DFT results

* Ti$_{2}$MoAu [#225]: LDA D(E) averaged from about 0.2 eV below to about 0.2 eV above E$_{F}$ 0.950 states/eV per atom, Fermi velocity averaged over the Fermi surface 3.232 10⁵ m/s, Hill-averaged shear modulus G$_{H}$ 65.71 GPa, VRH Young's modulus 177.5 GPa, single-crystal elastic constant C11 273.0 GPa, single-crystal elastic constant C12 160.1 GPa
* ZrSSe [#11], +1.5% biaxial (100) strain at constant perpendicular cell length: rVV10 (remark: without LO-TO splitting) ω$_{max}$(Γ) 293 1/cm
* Cu$_{7}$AgS$_{4}$ [#8]: rVV10 volume 15.9 Å^3/atom
* HfTaN [#156]: r²SCAN formation energy per atom -1.20 eV atom⁻¹
* Mg$_{6}$AuZn [#139]: mBEEF formation energy per atom -0.22 eV atom⁻¹
* Ca$_{2}$Ti$_{2}$SnSiO$_{10}$ [#5], ε$_{biax}$ = +0.75% in the (010) plane: PET-OMAD-S (machine-learned potential) (remark: without LO-TO splitting) ω$_{max}$(Γ) 897 1/cm
* Mn$_{2}$FeCoAs$_{8}$ [#12]: rVV10 (remark: doubtful: it includes the strain energy of another functional's geometry) mixing enthalpy with respect to P2/m MnFeAs$_{4}$ and P2/m MnCoAs$_{4}$ 4.150 meV atom⁻¹
* GaAl$_{4}$N$_{2}$As$_{3}$ [#160], +1.5% biaxial (0001) strain at constant perpendicular cell length: PET-MAD-S 1.6 (machine-learned potential) min. optical phonon freq. at Γ (imag. as negative) 55.26 1/cm
* Cs2PbI2At2 [I4/mmm], at 1.5 GPa: HSE06 volume 51.0 Å^3/atom
* As1 Rb1 S2 [Cc]: PBEsol calculated E$_{g}$ 1.92 eV
* Cd3ZnSeTe3 [R3m]: r2SCAN0 calculated E$_{g}$ 2.23 eV
* delta-Ni$_{2}$Al$_{3}$: SCAN volume 13.3 Å^3/atom